Computed values

An As dopant on a Bi site (AsBi) in tetragonal bismuth oxyselenide (I4/mmm) (site fraction 1/18) was studied in HSE06, where its unit cell dimension a equals 3.861 angstrom, its lattice parameter c equals 12.41 angstrom, its average distance from the impurity site to the 4 nearest atoms equals 1.936 angstrom and its volumetric strain based on volume per atom equals 0.563 %. Pd2Co2Ni2Ge3 (Amm2) was studied in r2SCAN (remark: doubtful), where its D(E) averaged from about 0.4 eV below to about 0.4 eV above EF equals 0.535 states/eV per atom and its spin polarisation of the electronic states near the Fermi level equals -51.71 %. a (100)-oriented orthorhombic VCoNi2Si5 surface (Imm2) (5.7 Å slab) was studied in r2SCAN, where its D(E) averaged from about 0.2 eV below to about 0.2 eV above EF equals 0.439 states/eV per atom. A Ti dopant on an Y site (TiY) (site 1 of 2) in monoclinic Y6GaTe5 (C2/m) (site fraction 1/18) was studied in HSE06, where its energy of substitution equals 1.7 eV. Within HSE06, orthorhombic MgScTiS4 (Imma) is found to have a D(E) averaged from about 0.4 eV below to about 0.4 eV above EF of 0.003 states/eV per atom and a largest on-site spin moment of 0.873 μB. Within HISS, the (110) surface of Sc5Bi4Te (I4/m) (13.2 Å film) is found to have a calculated E_gap of 0.0 eV. A 2D sheet of monoclinic PtSnNb2S8 (Pm) (1L) was studied in mBEEF (remark: doubtful: it includes the strain energy of another functional's geometry), where its enthalpy of formation equals -0.7 eV per atom. A neutral Al vacancy in MgAg6Al (P4/mmm) (32-atom cell) was studied in r²SCAN+D3(BJ)-ATM, where its D(E) averaged from about 0.4 eV below to about 0.4 eV above EF equals 0.278 states/eV per atom. A neutral Zn interstitial in Sc3Pd2Zn3 (P-62m) (24-atom cell, from the pure elements) was studied in BEEF-vdW (remark: doubtful: it includes the strain energy of another functional's geometry), where its defect formation enthalpy ΔHf equals -0.2 eV. Within MS2, orthorhombic barium germanate (P2_12_12_1) (remark: doubtful: it includes the strain energy of another functional's geometry) is found to have an enthalpy of formation of -2.4 eV per atom. A W dopant on a Mo site (WMo) in rhombohedral molybdenum diboride (site fraction 1/8) was studied in PET-OMat-S (machine-learned potential), where its energy of substitution equals 0.3 eV. A neutral O vacancy in CsTiO6I (P312) (27-atom cell, from the pure elements) was studied in MACE-MPA-0 (machine-learned potential), where its defect formation enthalpy ΔHf equals 1.0 eV. The (100) surface of BaAlSiF (P4/nmm) (16.8 Å film) was studied in PBEsol (remark: doubtful), where its WF equals 3.4 eV. Within PBEsol, monoclinic SnPb3GeSi (Cm) is found to have an atomic volume of 33 Å³/atom. Within PBEsol, the (110) surface of Cd2OS (I-42d) (3.9 Å film) (remark: doubtful: this method may have relaxed the cell to another structure than the given one) is found to have an EA of 4.2 eV. orthorhombic CrNiMo2B2 (Pnc2) was studied in HSE06 (remark: doubtful: it includes the strain energy of another functional's geometry), where its enthalpy of mixing ΔH_mix from the P4/nbm end members CrMoB and NiMoB equals 27.67 meV atom⁻¹. Within HSE06, monoclinic ordered ZnSnP0.5As1.5 (C2) is found to have a calculated widest DOS gap near the Fermi level EF of 0.910 eV and a calculated energy gap between occupied and unoccupied states of 0.910 eV. a (10-10)-oriented hexagonal Hf6GaBi2 surface (P-62m) (19.7 Å slab) was studied in HSE06, where its calculated E_gap equals 0.0 eV. The (10-10) surface of Hf3Zr3AuSb2 (P-62m) (13.3 Å film) was studied in HSE06, where its calculated E_gap equals 0.0 eV. Within PBEsol, a neutral missing Ca atom (VCa) (site 1 of 3) in monoclinic Ca5CoO6 (C2/m) (calculated in a cell of 36 atoms) is found to have a calculated energy gap between occupied and unoccupied states of 0.000 eV. monoclinic Ga3BNP3 (Cm) was studied in r2SCAN, where its enthalpy of formation equals -0.4 eV per atom. Within PBEsol, neutral K on the Au site (KAu) in rhombohedral KNa2Au3P2 (R-3m) (32-atom supercell, elemental reference states) (remark: doubtful) is found to have a defect formation enthalpy ΔHf of 1.4 eV. monoclinic NbV2Cr (C2/m) was studied in PBEsol, where its polycrystalline transverse sound velocity equals 2.038 km s⁻¹ and its Debye characteristic temperature from elastic data equals 288.3 K. a (100)-oriented orthorhombic TaIr surface (Pmma) (20.6 Å slab) was studied in r2SCAN, where its calculated E_gap equals 0.0 eV.